According to DFT-r2SCAN, CuCaSrSi₃ [#69] has a (ρλ)_max (worst transport axis) of 113 ×10⁻¹⁶ Ω m². According to DFT-r2SCAN, Cu2TiSe3 [C2/m] has a me* of 1.20 mₑ. According to DFT-r2SCAN, Nb₇BaO₉ [#123] has an elastic stiffness constant C11 of 493 GPa, an elastic stiffness constant C12 of 96.6 GPa, an elastic stiffness constant C13 of 105 GPa, an elastic stiffness constant C33 of 363 GPa, an elastic stiffness constant C44 of 104 GPa and an elastic stiffness constant C66 of 120 GPa. At the DFT-r2SCAN level, Au₂PtSc₈ [#12] shows an average Sc Bader charge of 1.31 e, an average Pt Bader charge of -3.74 e and an average Au Bader charge of -3.36 e. At the DFT-r2SCAN level, alpha-PtNa₂O₃ [#15] shows a formation energy from the elements of -1.33 eV/atom. At the DFT-r2SCAN level, Pd₂IrV [#40] shows a Vzz at the V nucleus of 2.00 ×10²¹ V/m², a (Vxx − Vyy)/Vzz at the V site of 0.15, an unsigned quadrupole coupling constant (QCC) of V of 2.51 MHz and a maximum vanadium nuclear quadrupole resonance (NQR) frequency of 0.537 MHz. According to DFT-r2SCAN, hexagonal RuZrAs has a Zr 4d electron count per atom (filled states) of 3.1, a zirconium 4d band centre (filled states only, Fermi level at zero) of -2.96 eV, a Ru 4d electron count per atom (filled states) of 7.3, a ruthenium 4d band centre (filled states only, Fermi level at zero) of -2.64 eV, an As 4s electron count per atom (filled states) of 1.4 and an arsenic 4s band centre (filled states only, Fermi level at zero) of -12.60 eV. At the DFT-r2SCAN level, Cu₂Y [#74] shows a ħω_p of 4.20 eV, a root-mean-square Fermi velocity of 4.42 ×10⁵ m/s, a ρ0λ product of 13.9 ×10⁻¹⁶ Ω m², a smallest principal plasma frequency of 3.66 eV, a largest principal plasma frequency of 5.10 eV and a best-axis ρλ of 10.3 ×10⁻¹⁶ Ω m². At the r²SCAN+rVV10 level, PaSc₂Tl₂Se₆ [#12] shows a centre of gravity of the occupied Pa 5f states with respect to the top of the valence band of -1.07 eV, a Se 4p electron count per atom (filled states) of 4.6 and a centre of gravity of the occupied Se 4p states with respect to the top of the valence band of -3.30 eV. At the DFT-HSE06 level, CeCaO₂Te [#107] shows a calculated Eg of 1.09 eV. According to r²SCAN+rVV10, C₁₂H₁₀Cl₂CuN₂O₅ [#2] has an energy offset ΔE to the next same-spin valence band of 0.05 eV and an energy separation between the spin-up and spin-down valence-band maxima of 0.22 eV. According to DFT-r2SCAN, GaAuMg₂Ba [#107] has an ε′(633 nm) of -10 and an imaginary permittivity ε″ at 633 nm of 19. According to DFT-r2SCAN, PaZn₂Cs₃O₆ [#164] has a formation energy from the elements of -2.24 eV/atom. According to DFT-HSE06, VTiInBr₆ [#5] has a calculated smallest direct band-gap energy Eg,dir of 2.00 eV. According to DFT-r2SCAN, Au₂AgPdCa₄ [#166] has a Pd 4d electron count per atom (filled states) of 9.7, a palladium 4d band centre (filled states only, Fermi level at zero) of -2.75 eV, an Ag 4d electron count per atom (filled states) of 9.9, a silver 4d band centre (filled states only, Fermi level at zero) of -5.20 eV, an Au 5d electron count per atom (filled states) of 9.8 and a gold 5d band centre (filled states only, Fermi level at zero) of -4.80 eV. At the DFT-r2SCAN level, ZnPdRhHf [#119] shows a Zn 3d electron count per atom (filled states) of 9.9 and a zinc 3d band centre (filled states only, Fermi level at zero) of -7.45 eV. According to DFT-r2SCAN, Rh₂HfY [#123] has a reflectivity (450 nm) of 34 %, a reflectivity (550 nm) of 38 %, a reflectivity (633 nm) of 51 % and a reflectivity (650 nm) of 53 %. At the r²SCAN shifted to the HSE06 gap level, magnesium pyrovanadate [#12] shows a n(589 nm, E ⊥ ab) of 2.13, a refractive index along the a axis at 589 nm of 2.14 and a refractive index nb at 589 nm of 2.14. According to r²SCAN+rVV10, UNa₂Po₃ [#12] has a net magnetic moment μ of 0.00 μB per atom. According to r²SCAN+rVV10, La₄Sb₂O [#139] has an unscreened free-electron (Drude) plasma energy of 2.95 eV, an unscreened plasma energy (minimum over polarisation directions) of 2.31 eV, an energy of the lowest plasmon mode of 9.07 eV, an αs (opaque sample) of 56 %, a daylight transmittance of a 10 nm film of 46 % and a bandwidth of hyperbolic dispersion of 0.00 eV. According to DFT-r2SCAN, Y2PtCu [Pmc21] has a (ρλ)_max (worst transport axis) of 24.4 ×10⁻¹⁶ Ω m². According to r²SCAN+rVV10 shifted to the HSE06 gap, NpAc₂K₃Se₆ [#12] has a calculated offset of the absorption onset above the band gap of 0.28 eV, an energy at which direct absorption first reaches 10 per micrometre of 4.27 eV, a 589 nm absorption coefficient due to k-conserving transitions of 0.00 per μm and a photovoltaic efficiency limit of a 0.5 μm film from direct optical transitions of 8.6 %. At the r²SCAN+rVV10 level, Rb₅As₂Br₂ [#64] shows a Br 4p electron count per atom (filled states) of 5.8 and a centre of gravity of the occupied Br 4p states with respect to the top of the valence band of -4.33 eV. At the DFT-r2SCAN level, Sn₂Pt₃PdLa₂ [#156] shows a La 5d PDOS at EF (states/eV/La atom) of 0.55, a La 4f PDOS at EF (states/eV/La atom) of 0.076, a Pd 4d PDOS at EF (states/eV/Pd atom) of 0.22, a Pt 5d PDOS at EF (states/eV/Pt atom) of 0.22, a Sn 5s PDOS at EF (states/eV/Sn atom) of 0.035 and a Sn 5p PDOS at EF (states/eV/Sn atom) of 0.70. According to r²SCAN+rVV10, RhLaSb [#109] has a bulk modulus B0 of 101 GPa. At the r²SCAN+rVV10 level, C₂₆H₃₂N₄O₈Zn [#2] shows a B/G of 2.33, a longitudinal sound velocity of 4.27 km/s, a shear sound velocity of 2.23 km/s, an average speed of sound of 2.49 km/s, a ΘD of 362 K and a glass limit of κ_lat of 1.2 W/(m·K). According to DFT-r2SCAN, In₂CuSbO₆ [#146] has an ε″ (interband, 0.5 eV) of 7.7, an ε″ (interband, 0.75 eV) of 2.6, an ε″ (interband, 1 eV) of 1.9, an ε″ (interband, 1.25 eV) of 1.6, an ε″ (interband, 1.5 eV) of 1.2 and an ε″ (interband, 2 eV) of 0.78. At the r²SCAN+U level, Co₄YbBaO₇ [#9] shows an average Ba Bader charge of 1.59 e, an average Yb Bader charge of 2.15 e, an average Co Bader charge of 1.36 e and an average O Bader charge of -1.31 e. According to r²SCAN+rVV10, AuAgO₂ [#12] has a conduction-band effective mass along b of 0.76 mₑ, an effective electron mass at 10° to the ab-plane normal of 1.0 mₑ and an effective mass mn* for electrons 10° away from the a axis of 4.2 mₑ. According to r²SCAN+rVV10 shifted to the HSE06 gap, GaAgLa₂Te₅ [#36] has a long-wavelength refractive index of 3.36, a high-frequency dielectric constant of 11.3, a n(589 nm) of 3.86, a long-wavelength birefringence of 0.123, a birefringence at a wavelength of 589 nm of 0.169 and an energy at which direct absorption first reaches 1 per micrometre of 1.14 eV. At the DFT-r2SCAN level, BaPd2Si [R-3m] shows a L* (CIELAB colour) of 76, a redness (a*) of 0.00, a CIELAB yellow-blue coordinate b* of 5 and a C* of 5. At the r²SCAN+rVV10 level, NpTlRb₂S₄ [#10] shows a conduction-band effective mass along b of 1.6 mₑ and an effective electron mass at 3° to the [101̄] direction of 13 mₑ.